tetragonal Zr4SeS3 (#107) / r²SCAN / mass density 5.979 g/cm^3 / mean NN distance 2.645 Å / a-axis lattice constant 5.096 Å / lattice parameter c 11.55 Å / mean bond length at the S site for 6-fold coordination 2.719 Å / mean bond length at the Se site for 6-fold coordination 2.766 Å
tetragonal Zr2MoGe2 (zirconium molybdenum germanide) (#127), (100) facet, 6.8 Å thick / SevenNet-0 (machine-learned potential) / surface energy γ 1.99 J m-2
D024 TiPt3 (P63/mmc), Sb substituting for Pt (site 1 of 2), 1 in 24 / HSE06 / substitution energy E_sub 2.20 eV
cubic MgTiZn2 intermetallic (#225), (110) facet, 11.1 Å thick / mBEEF (remark: doubtful: it includes the strain energy of another functional's geometry) / surface energy γ 1.28 J m-2